First-principles data

crystal & symmetry & case & theory & remark & result \\
\hline
ordered CuIn$_{0.5}$Ga$_{0.5}$Te$_2$ & I-4, no. 82 & 8 GPa & PBEsol & - & lowest zone-center optical phonon frequency (negative if imaginary) 30.93 cm-1 \\
Ir3 V1 & Pm-3m, no. 221 & 9 GPa & HSE12+SOC & - & calculated energy gap 0.00 eV \\
C6 V5 Zr1 & P4/mmm, no. 123 & - & PBEsol & - & formation energy -0.47 eV atom⁻¹ \\
Ca4PbTe5 & I4/mmm & at 0.5 GPa & PBEsol & - & cell volume per atom 31.4 Å3/atom \\
Cu2 Ge1 Zr1 & P6$_3$/mmc, no. 194 & - & HSE06 & - & density of states N(E) averaged over approximately E$_F$ ± 0.2 eV 0.098 states/eV per atom \\
ordered Cu$_5$Sn$_{0.5}$Ge$_{0.5}$ & C2/m, no. 12 & - & r2SCAN & - & lowest zone-center optical phonon frequency (negative if imaginary) 62.92 cm-1 \\
Ca1 Ga1 Lu1 Si1 & Amm2, no. 38 & - & mBEEF & doubtful & average Fermi velocity 3.100 10⁵ m/s \\
ordered Sn$_{0.75}$Si$_{0.25}$O$_2$ & Cmmm, no. 65 & at the lattice parameters of Sn$_3$GeO$_8$ & HISS+SOC & - & calculated lowest direct bandgap 4.302 eV \\
ordered GaP$_{0.2}$As$_{0.6}$Sb$_{0.2}$ & Imm2, no. 44 & at the lattice parameters of Al$_5$PAs$_3$Sb & HSEsol & - & calculated energy gap 1.00 eV \\
Ag2 F6 Pt1 & R-3, no. 148 & - & SG4 & doubtful: it includes the strain energy of another functional's geometry & formation energy -1.11 eV atom⁻¹ \\
Ag1 Ir1 Ti2 & P4/mmm, no. 123 & at the lattice parameters of Sc$_2$IrAg & HSE06 & - & calculated energy gap 0.00 eV \\
Al2 Mg1 Se4 & I-42m, no. 121 & - & r2SCAN+D3(BJ) & - & electron band mass 0.22 m_0 \\
O2 Rb2 Zn1 & Ibam, no. 72 & - & r2SCAN+D3(BJ) & without LO-TO splitting & highest Γ-point phonon frequency 486 cm-1 \\
La1 Si1 Zn1 & P-6m2, no. 187 & +2% equibiaxial strain in (0001) & HSE06 & - & calculated energy gap 0.00 eV \\
Zr2NiGe & P21/m & - & MACE-MPA-0 (machine-learned potential) & - & cell volume per atom 18.1 Å3/atom \\
ordered CoAlSi$_{0.5}$Ge$_{0.5}$ & Imma, no. 74 & - & GAM & - & net magnetization 0.03 Bohr magnetons per atom \\